Crystal, System, Method, Remark, "Mean ICOHP of the intact back bonds to Sr, Ti before the modification (surface O bonded to 1 H of the added atoms) [eV]", "Mean ICOHP of the intact back bonds to Sr, Ti after the modification (surface O bonded to 1 H of the added atoms) [eV]"
bare SrO-terminated tetragonal SrTiO₃(001) after adsorption of 5.0 HCl per nm², surface unit cell of 1.21 nm², r2SCAN+rVV10, "a rebuilt layer, which a real surface needn't reach; from a provisional projection", -2.21, -1.49